At the r2SCAN+rVV10 level, Rb2LiUTe4 (#10) shows a Te 5s-band center vs. VBM (occupied states) of -9.86 eV, a per-atom electron population of the occupied Te(5p) states of 4.6 and a Te 5p-band center vs. VBM (occupied states) of -1.45 eV.

At the r2SCAN+rVV10 level, Cs3Pb2I4Cl3 (#44) shows an I 5p-band center vs. VBM (occupied states) of -1.56 eV, a per-atom electron population of the occupied Cl(3p) states of 5.6 and a Cl 3p-band center vs. VBM (occupied states) of -2.58 eV.

According to r2SCAN+rVV10, RbCrP2Se7 (C2) has a Se 4p-band center vs. VBM (occupied states) of -2.38 eV.

According to r2SCAN+rVV10, BaYAuTe2S (#63) has a Te 5s-band center vs. VBM (occupied states) of -10.96 eV, a per-atom electron population of the occupied Te(5p) states of 4.9, a Te 5p-band center vs. VBM (occupied states) of -2.42 eV, a per-atom electron population of the occupied S(3p) states of 4.9 and a S 3p-band center vs. VBM (occupied states) of -3.53 eV.

At the r2SCAN+rVV10 level, RbTb2Ag3Te5 (#63) shows a Te 5s-band center vs. VBM (occupied states) of -11.17 eV, a per-atom electron population of the occupied Te(5p) states of 4.7 and a Te 5p-band center vs. VBM (occupied states) of -2.59 eV.

According to r2SCAN+U, RbNa2NpI6 (#146) has an I 5p-band center vs. VBM (occupied states) of -1.55 eV.

At the r2SCAN+U+rVV10 level, TlFeCl3 (#12) shows a Cl 3p-band center vs. VBM (occupied states) of -2.55 eV.

At the r2SCAN+rVV10 level, RbVPS5 (C2/m) shows a S 3p-band center vs. VBM (occupied states) of -3.03 eV.

At the r2SCAN+rVV10 level, CuVP2S6 (#1) shows a S 3p-band center vs. VBM (occupied states) of -3.34 eV.

At the r2SCAN+rVV10 level, HgIn2IBr (#12) shows an I 5p-band center vs. VBM (occupied states) of -2.93 eV, a per-atom electron population of the occupied Br(4p) states of 5.3 and a Br 4p-band center vs. VBM (occupied states) of -3.60 eV.

At the r2SCAN+rVV10 level, HgInSeI (#156) shows a Se 4p-band center vs. VBM (occupied states) of -2.66 eV, a per-atom electron population of the occupied I(5p) states of 5.5 and an I 5p-band center vs. VBM (occupied states) of -2.06 eV.

At the DFT-r2SCAN level, LiAcAsH (P4/nmm) shows an As 4p-band center vs. VBM (occupied states) of -1.70 eV, a per-atom electron population of the occupied H(1s) states of 1.1 and a H 1s-band center vs. VBM (occupied states) of -3.88 eV.

According to r2SCAN+rVV10, K2Na3GaBr6 (#12) has a Br 4p-band center vs. VBM (occupied states) of -1.89 eV.

At the r2SCAN+rVV10 level, Tl2CuCdBr5 (#36) shows a Cd 4d-band center vs. VBM (occupied states) of -9.04 eV, a per-atom electron population of the occupied Br(4p) states of 5.5 and a Br 4p-band center vs. VBM (occupied states) of -3.43 eV.

At the r2SCAN+rVV10 level, GaTeI (P21/c) shows a Te 5p-band center vs. VBM (occupied states) of -2.17 eV, a per-atom electron population of the occupied I(5p) states of 5.2 and an I 5p-band center vs. VBM (occupied states) of -1.58 eV.

According to r2SCAN+rVV10, KGaGeS4 (#4) has a Ge 4s-band center vs. VBM (occupied states) of -9.66 eV, a per-atom electron population of the occupied Ge(4p) states of 2.2, a per-atom electron population of the occupied S(3p) states of 4.7 and a S 3p-band center vs. VBM (occupied states) of -1.91 eV.

According to r2SCAN+rVV10, CaIn6Te10 (#5) has a Te 5p-band center vs. VBM (occupied states) of -2.13 eV.

At the DFT-r2SCAN level, AgAlSeS (#9) shows a S 3p-band center vs. VBM (occupied states) of -3.19 eV.

At the r2SCAN+rVV10 level, Rb2Ag2ThSe4 (#12) shows a Th 5f-band center vs. VBM (occupied states) of -1.45 eV, a per-atom electron population of the occupied Se(4p) states of 4.8 and a Se 4p-band center vs. VBM (occupied states) of -2.30 eV.

According to r2SCAN+rVV10, CuInTeS (#9) has a Te 5s-band center vs. VBM (occupied states) of -11.56 eV, a per-atom electron population of the occupied Te(5p) states of 4.5, a Te 5p-band center vs. VBM (occupied states) of -3.07 eV, a per-atom electron population of the occupied S(3p) states of 4.7 and a S 3p-band center vs. VBM (occupied states) of -4.22 eV.

At the r2SCAN+rVV10 level, C20H12Br5I (#2) shows a Br 4p-band center vs. VBM (occupied states) of -2.22 eV.

At the r2SCAN+rVV10 level, MnSn2S3 (#62) shows a S 3p-band center vs. VBM (occupied states) of -3.54 eV.

At the DFT-r2SCAN level, Na3CrPu2Se6 (C2/m) shows a Se 4p-band center vs. VBM (occupied states) of -2.79 eV.

According to r2SCAN+rVV10, KGdGeS4 (#4) has a Ge 4s-band center vs. VBM (occupied states) of -9.80 eV, a per-atom electron population of the occupied Ge(4p) states of 2.2, a per-atom electron population of the occupied S(3p) states of 4.7 and a S 3p-band center vs. VBM (occupied states) of -1.80 eV.